crystal & symmetry & case & functional & remark & result \\
\hline
alpha-aluminum(III) oxide & - & aluminum-site nickel (Ni_Al), charge 0, spin 1/2, about C1 symmetry, nucleus: Ni with 6 O at 1.87 to 2.01 Å, part of the defect and with the most spin & r2SCAN on HSE06 geometries & transition-metal guests' couplings missed their lab check; the orbital term is left out, and may be large & b(⁶¹Ni) (A∥ = a_iso + 2b) 70.4 MHz \\
Ru substituting for Sc at the coincidence interface of Al3Sc(111) with O-terminated α-quartz SiO2(0001) & - & one solute atom per 0.87 nm², matched at 3:4 surface cells, rotated by 30°, SiO2 strained by 1.7% and 1.7% & DFT-r2SCAN & not checked against measurements; an idealized interface, with no sites tried inside the SiO2; the partner has distorted; a lower structure may exist; the conductor would break within itself first; the fracture surfaces are metastable; the bare oxygen-rich face may have a lower form & free-surface segregation energy from a substitutional site in bulk Al3Sc (negative if bound), solute on the Al3Sc fracture surface -1.49 eV \\
beta-gallium sesquioxide & - & gallium-site tungsten (W_Ga), q = +1, S = 1, 6-coordinate Ga site, mean Ga–O distance 2.00 Å, near-C1 symmetry & DD-PBE0 on HSE06 geometries & - & spin population summed over all Ga atoms 0.07 electrons; spin population summed over all O atoms 0.41 electrons; spin population summed over all W atoms 1.53 electrons \\
clean Si(111)-(2×2) adatom–rest-atom surface & - & surface Si atom (bonded to 3 Si, and to Cl of the adsorbate; 0.2 Å above the adsorbate-free surface's top heavy atom) beside reacted HCl (split into Cl (on Si) and H (on Si)), θ = 0.65 nm⁻² & r2SCAN on r2SCAN+rVV10 geometries & the real surface's full reconstruction is left out; other products may be lower & initial-state Bader charge of Si (no core hole) 0.73 e; Q_Bader of Si (final state, incl. core-hole charge) -0.19 e \\
AlAs8Ga7 & F-43m & gallium-site strontium (Sr_Ga), ordered-alloy host, Wyckoff position 24g, coordinated by 4 As atoms (mean bond length 2.46 Å) & DFT-r2SCAN & - & QTAIM charge of the Sr atom with the defect in the 0 charge state 1.40 e; QTAIM charge of the Sr atom with the defect in the -1 charge state 1.41 e \\
hydrogen-terminated germanium (111) with one Ge-H bond per top-layer atom & - & etch step (*Ge)GeH2F + H2O(g) → *GeH + GeH2F(OH)(g) (H2O breaking the last Ge-Ge back bond), 1.25 nm² surface cell & rev-vdW-DF2//r2SCAN+rVV10 & r2SCAN+rVV10 missed its lab check on barriers & Ea (from the adsorbed state) 1.48 eV; ΔETS vs. isolated reactants 1.16 eV; Ea,rev (from adsorbed products) 1.02 eV; overall activation energy (maximum energy rise from any state to any later state, desorption included) 1.48 eV \\
6-coordinate surface site on α-AlF3(01-12) & - & reaction Al* + 3 F* + 2 Hacac(g) → Al vacancy + AlF(acac)2(g) + 2 HF(g) at a top Al atom (originally bonded to 6 F), 1.92 nm² surface cell & ωB97M-V//r2SCAN+rVV10 & r2SCAN+rVV10 missed its lab check on which materials etch & overall reaction energy per atom removed 4.34 eV \\
6-layer stack of WSe2 in AbA BcB AbA BcB CaC AbA stacking & - & stacking notation starts at the bottom, capitals mark anions & r2SCAN+rVV10 & not checked against measurements & difference in mean electrostatic potential at the atomic sites (layer 5 minus layer 4, counted from the bottom) -49.2 mV; electron transfer into layer 5 from the underlying layer 4 1.45 ×10¹² cm⁻²; difference in mean electrostatic potential at the atomic sites (layer 6 minus layer 5, counted from the bottom) -54.7 mV; electron transfer into layer 6 from the underlying layer 5 1.49 ×10¹² cm⁻² \\
gaseous Sn(OH)(Me-amd) & - & name: (N,N'-dimethylacetamidinato)(hydroxo)tin & CCSD(T)//ωB97X-D3(BJ) & not checked against measurements & vertical ionisation energy (VIE) 8.00 eV; adiabatic ionization energy (AIE) 7.50 eV; AEA (anion rearranges) 0.22 eV; vertical detachment energy of the rearranged anion 1.29 eV \\
OH-terminated α-cristobalite SiO2(101) with 4.9 single Si-OH groups per nm² & - & band of the Si-O stretch of OH bonded to Hf and Si (one mode per cell) at the reacting site after the step O-HfBr3* + H2S → O-HfBr2(SH)* + HBr (earlier: HfBr4 binds at O-H and loses Br as HBr), cell area 1.6 nm² & r2SCAN+rVV10 & not checked against measurements; the product may have lower forms & integrated IR absorption intensity per cell, polarised along the surface normal 62 km/mol \\
amorphous In-Ga oxide (In:Ga = 2:1) & - & Ga atom (neighbours O at 1.86, 1.91, 1.91 and 2.00 Å; H at 1.77 Å; nearest metal In at 3.01 Å; 1.77 Å from the defect) at an O vacancy holding two H (charge 0; as two H on metals; the missing O was bonded to 1 In and 2 Ga; nearest metals Ga at 2.0 Å, Ga at 2.1 Å, In at 2.4 Å, In at 2.9 Å and Ga at 3.6 Å) & r2SCAN ΔSCF & not checked against measurements; a learned potential made the glass & Ga 2p chemical shift in binding energy, referenced to the average of all Ga sites in the defect-free film 0.00 eV \\
clean GaAs(110) & - & reaction PH3(g) → PH2* + H* (dissociative adsorption; PH2 goes to the Al atom and H to the As atom) at two bonded surface atoms (bare Al and bare As), 1.35 nm² cell & rev-vdW-DF2//r2SCAN+rVV10 & not checked against measurements & energy of adsorption before reaction, with negative values for bound states -0.84 eV; E(product) − E(separated reactants) -0.59 eV \\